First-principles data

Task: estimate the transition-state theory on optB88-vdW//r²SCAN+rVV10 result for tetrakis(dimethylamido)hafnium adsorbed on a full inhibitor layer of 1,2-ethanedithiol (bound by ethanedithiol → C2H4* + 2 S* + H2; 2.0 per nm²) on clean W(110) (supercell area of 1.48 nm²) (remark: not checked against measurements; the inhibitors move aside, over an unknown barrier; with estimated vibrations).
Answer: molecular desorption activation energy from the local Arrhenius slope at 250 °C 1.19 eV, log10[k_des,mol (s⁻¹)] at 150 °C 9.5 and log10[k_des,mol (s⁻¹)] at 250 °C 12.2

Task: estimate the transition-state theory on optB88-vdW//r²SCAN+rVV10 result for tetrakis(dimethylamido)hafnium adsorbed on a full inhibitor layer of pivalic acid (bound by tBuCOOH + OH* → C5H9O2* + H2O; 2.8 per nm²), less one molecule per cell, on amorphous SiO2 with 4.1 OH/nm² (supercell area of 1.45 nm²) (remark: not checked against measurements; one patch of a glass that a learned potential made; the slab has a lower form; with estimated vibrations).
Answer: molecular desorption activation energy from the local Arrhenius slope at 250 °C 1.21 eV, log10[k_des,mol (s⁻¹)] at 150 °C 4.7, log10[k_des,mol (s⁻¹)] at 250 °C 7.5 and log10[k_des,mol (s⁻¹)] at 350 °C 9.3

Task: estimate the transition-state theory on optB88-vdW//r²SCAN+rVV10 result for Mo(CO)6 adsorbed on a full inhibitor layer of trichloro(propyl)silane (bound by Si(nPr)Cl3 + H* → SiC3H7Cl2* + HCl; 2.6 per nm²), less one molecule per cell, on a-Si3N4 with 4.3 NH2/nm² and 4.3 NH/nm² (supercell area of 1.16 nm²) (remark: not checked against measurements; one patch of a glass that a learned potential made; the slab has a lower form; with estimated vibrations).
Answer: molecular desorption activation energy from the local Arrhenius slope at 250 °C 0.56 eV, log10[k_des,mol (s⁻¹)] at 150 °C 9.8, log10[k_des,mol (s⁻¹)] at 250 °C 11.1 and log10[k_des,mol (s⁻¹)] at 350 °C 11.9

Task: estimate the transition-state theory on optB88-vdW//r²SCAN+rVV10 result for HfCl4 adsorbed on a full inhibitor layer of iodoethane (bound by EtI → C2H5* + I*; 1.7 per nm²), less one molecule per cell, on amorphous HfO2 with 6.7 OH per nm² (1.19 nm² cell) (remark: not checked against measurements; one patch of a glass that a learned potential made; with estimated vibrations).
Answer: molecular desorption activation energy from the local Arrhenius slope at 250 °C 2.33 eV, log10[k_des,mol (s⁻¹)] at 150 °C -9.7, log10[k_des,mol (s⁻¹)] at 250 °C -4.3 and log10[k_des,mol (s⁻¹)] at 350 °C -0.7

Q: What does transition-state theory on rev-vdW-DF2//r²SCAN+rVV10 give for (1-ethyl-1,4-cyclohexadiene)(ethylbenzene)ruthenium adsorbed on a full inhibitor layer of butanal (bound by butanal → C4H7O* + ½ H2; 3.8 per nm²), less one molecule per cell, on clean Ru(0001) (supercell area of 1.57 nm²) (remark: not checked against measurements; with estimated vibrations)?
A: The molecular desorption activation energy from the local Arrhenius slope at 250 °C is 0.66 eV, the log10[k_des,mol (s⁻¹)] at 150 °C is 11.2 and the log10[k_des,mol (s⁻¹)] at 250 °C is 12.7.

Task: estimate the transition-state theory on optB88-vdW//r²SCAN+rVV10 result for TaCl5 adsorbed on a full inhibitor layer of butanethiol (bound by BuSH → C4H9S* + ½ H2; 5.9 per nm²), less one molecule per cell, on clean Mo(110) (supercell area of 1.54 nm²) (remark: not checked against measurements; its electronic state is in doubt; the adsorbed precursor is ionized, so this holds only at about one per cell; with estimated vibrations).
Answer: molecular desorption activation energy from the local Arrhenius slope at 400 °C 0.70 eV, log10[k_des,mol (s⁻¹)] at 250 °C 9.9, log10[k_des,mol (s⁻¹)] at 400 °C 11.5 and log10[k_des,mol (s⁻¹)] at 550 °C 12.4

Task: estimate the transition-state theory on r²SCAN+rVV10 result for MoCl5 adsorbed on a full inhibitor layer of pyridine (bound by pyridine → C5H4N* + ½ H2; 4.5 per nm²), less one molecule per cell, on bare (100) face of TiN (supercell area of 1.78 nm²) (remark: not checked against measurements; with estimated vibrations).
Answer: molecular desorption activation energy from the local Arrhenius slope at 400 °C 3.47 eV, log10 A (s⁻¹), molecular desorption, 400 °C 19.3, log10[k_des,mol (s⁻¹)] at 250 °C -14.1, log10[k_des,mol (s⁻¹)] at 400 °C -6.7 and log10[k_des,mol (s⁻¹)] at 550 °C -2.0

Task: estimate the transition-state theory on r²SCAN+rVV10 result for H2O adsorbed on a full inhibitor layer of (dimethylamino)trimethylsilane (bound by SiMe3(NMe2) + H* → SiC3H9* + C2H7N; 2.7 per nm²) on amorphous Al2O3 with 7.2 OH/nm² (supercell area of 1.11 nm²) (remark: this method missed its lab check on layers' densities and losses; one patch of a glass that a learned potential made; the slab has a lower form).
Answer: molecular desorption activation energy from the local Arrhenius slope at 250 °C 0.80 eV, log10 A (s⁻¹), molecular desorption, 250 °C 16.7, log10[k_des,mol (s⁻¹)] at 150 °C 7.1, log10[k_des,mol (s⁻¹)] at 250 °C 9.0, log10[k_des,mol (s⁻¹)] at 350 °C 10.2 and log10[k_des,mol (s⁻¹)] at 450 °C 11.0

Q: What does transition-state theory on rev-vdW-DF2//r²SCAN+rVV10 give for FC6H4NH2 adsorbed on clean Cu(111) (supercell area of 0.88 nm²) (remark: this method missed its lab check on desorption)?
A: The molecular desorption activation energy from the local Arrhenius slope at 250 °C is 0.77 eV, the log10[k_des,mol (s⁻¹)] at 150 °C is 8.2, the log10[k_des,mol (s⁻¹)] at 250 °C is 10.0, the log10[k_des,mol (s⁻¹)] at 350 °C is 11.2 and the log10[k_des,mol (s⁻¹)] at 450 °C is 12.0.